{"compound": "supported Ni_2 cluster on bare WC(0001), W-terminated", "system": "most favorable lying-down configuration", "method": "r2SCAN+rVV10", "shortest Ni-Ni distance within the cluster [Å]": 2.72, "shortest distance to a surface W atom [Å]": 2.40, "net Bader charge on the cluster [e]": -0.77, "net Hirshfeld spin moment on the cluster [μB]": 0.0, "adhesion energy against the free cluster frozen in this shape (positive if bound) [eV]": 7.78}
{"compound": "3-atom nickel nucleus on clean θ-TaN(0001) (Ta-terminated)", "system": "most favorable lying-down configuration", "method": "GGA-PBEsol", "shortest Ni-Ni distance within the cluster [Å]": 2.68, "shortest distance to a surface Ta atom [Å]": 2.44, "net Bader charge on the cluster [e]": -1.53, "net Hirshfeld spin moment on the cluster [μB]": 0.0, "adhesion energy against the free cluster frozen in this shape (positive if bound) [eV]": 12.68}
{"compound": "a 2-atom Ni cluster on monolayer WS2", "system": "lowest heaped or upright form", "method": "r2SCAN+rVV10", "shortest Ni-Ni distance within the cluster [Å]": 2.18, "shortest distance to a surface S atom [Å]": 2.17, "net Bader charge on the cluster [e]": 0.28, "net Hirshfeld spin moment on the cluster [μB]": 2.0, "adhesion energy against the free cluster frozen in this shape (positive if bound) [eV]": 2.61}
{"compound": "a 6-atom Ni cluster on monolayer WSe2", "system": "lowest flat-lying form", "method": "r2SCAN+rVV10", "remark": "the flat form isn't level", "shortest Ni-Ni distance within the cluster [Å]": 2.24, "shortest distance to a surface Se atom [Å]": 2.20, "net Bader charge on the cluster [e]": 0.65, "net Hirshfeld spin moment on the cluster [μB]": 2.0, "adhesion energy against the free cluster frozen in this shape (positive if bound) [eV]": 4.47}